Simulation summary

| crystal | space group | measured | theory | remark | ΔHf [eV per atom] |
|---|---|---|---|---|---|
| Sc₄Ag₂CuAl | R3̄m | - | optB86b-vdW | doubtful: it includes the strain energy of another functional's geometry | -0.33 |
| C₃H₂₀N₄Te₁₀ | Fmm2 | - | DFT-LDA | doubtful: it includes the strain energy of another functional's geometry | 0.01 |
| Nb₃TiO₈ | Pmmm | - | rSCAN | doubtful: it includes the strain energy of another functional's geometry | -2.95 |
| Pb₅GeSn₄ | R3m | - | PET-MAD-S 1.6 (machine-learned potential) | - | 0.14 |
| Li5PTe | P4/mmm | - | MACE-MPA-0 (machine-learned potential) | - | -0.76 |
| Ba₄Au₂AsP | P2/m | - | GGA-PBEsol | - | -0.84 |
| SrPdP₆ | C2/m | - | WC | - | -0.43 |
| Pd₅Ag₂Sb | I4/mmm | - | PET-MAD-S 1.6 (machine-learned potential) | - | -0.27 |
| WNb₂Mo₄ | R3m | - | r2SCAN meta-GGA | - | 0.35 |
| VCu₂ | Immm | - | OFR2 | doubtful: it includes the strain energy of another functional's geometry | 0.12 |
| La₂ScNi₉ | R3̄m | - | SOGGA | doubtful: it includes the strain energy of another functional's geometry | -0.30 |
| Ag₂CuSiTe₄ | I4̄2m | - | r²SCAN-L | doubtful: it includes the strain energy of another functional's geometry | -0.08 |
| PtSiCSn | Pmm2 | - | r2SCAN meta-GGA | - | 0.13 |
| Tl₂MnSnTe₄ | I4̄2m | - | GGA-PBEsol | - | -0.17 |
| HfInS₂ | R3̄m | - | GGA-PBEsol | - | -1.18 |
| Ba2MgMoO6 | Fm-3m | - | r2SCAN meta-GGA | - | -2.95 |
| Rb₂KI₃Br₆ | C2/m | - | r2SCAN meta-GGA | - | -1.19 |
| SnGe₃C₆ | R3m | - | AM05 | doubtful: it includes the strain energy of another functional's geometry | 1.00 |
| MgZnSeTe | Cc | - | GGA-PBEsol | - | -0.75 |
| Ta₃Nb₂Pt | Cmmm | - | GGA-PBEsol | - | -0.26 |
| cesium hexabromotantalate(V) | C2/m | - | r²SCAN+rVV10 | doubtful: it includes the strain energy of another functional's geometry | -1.54 |
| Ti₄AlN₄ | I4/m | - | GGA-PBEsol | - | -1.57 |
| copper aluminum disulfide | P4₂/m | - | r²SCAN+D3(BJ) | - | -0.83 |
| In2Al2NAs3 | P3m1 | - | SCAN | doubtful: it includes the strain energy of another functional's geometry | -0.19 |
| LaMn2Ge2N | Cmmm | - | GGA-PBEsol | - | -0.63 |
| indium selenide bromide | P6₃mc | - | PBEsol+D3 | - | -0.87 |
| Cu₂GeS₂Te | Imm2 | - | GGA-PBEsol | - | -0.26 |
| GdSb₂O₄Cl | P4/mmm | - | MACE-MPA-0 (machine-learned potential) | - | -2.15 |
| Ba₃RuFe₂S₉ | P3̄m1 | - | r2SCAN meta-GGA | doubtful: it includes the strain energy of another functional's geometry | -1.07 |
| VSn4 | I-42m | - | GGA-PBEsol | - | -0.01 |
| CsNbCl3 | P63/mmc | - | SCAN | doubtful: it includes the strain energy of another functional's geometry | -1.61 |
| nickel carbide | P6₃22 | Ni3C (R-3c): formation enthalpy = 38.49 kJ/mol (298 K) | r2SCAN meta-GGA | - | 0.05 |